Simulation summary

## ordered Ga0.5Al0.5P(11-20) surface [R3m], 5.8 Å film
GGA-PBE results
ionization potential (IP): 5.47 eV

## Ga2SiTe(11-20) surface [P3m1], 4.1 Å film
GGA-PBE results
ionization potential (IP): 5.22 eV

## hexagonal Rb3Sb(0001) surface, 11.1 Å film
HSE06@PBE results
ionization potential (IP): 2.44 eV
measured: Rb3Sb (P63/mmc): ionisation energy 2.2 eV (film, effective photoemission threshold of photocathode)

## FeAs2(010) surface [Pnnm], 17.6 Å film
HSE results
remark: doubtful: the step to a band edge, which was taken from another method's bands, may not hold here
ionization potential (IP): 5.49 eV

## Zn3SSe2(11-20) surface [P3m1], 8.0 Å film
GGA-PBE results
ionization potential (IP): 5.83 eV

## AlAs, film with its surfaces parallel to the (10-10) planes, about 14 Å thick, with Sb for the outermost As
WC results
ionization potential (IP): 4.47 eV

## RbF, film with its surfaces parallel to the (001) planes, about 11 Å thick, with K for the outermost Rb
PBEsol+D3(BJ) results
ionization potential (IP): 5.85 eV

## stishovite (SiO2) [P42/mnm], (110) surface, 6.0 Å film
LDA results
ionization potential (IP): 8.43 eV
measured: SiO2 (amorphous): ionisation energy 9.4 eV

## YTlS2(11-20) surface [R-3m], 4.0 Å film
r²SCAN results
ionization potential (IP): 5.70 eV

## monoclinic HfO2(001) surface [P2_1/c], 10.3 Å film
GGA-PBE results
ionization potential (IP): 7.10 eV

## Ca2SrPBi, (110) film, about 9 Å thick (on the ordered crystal's own axes), with Sb for the outermost Bi
GGA-PBE results
ionization potential (IP): 3.55 eV

## akimotoite (MgSiO3) [R-3], (10-11) surface, 8.0 Å film
PBE+D3 results
ionization potential (IP): 5.48 eV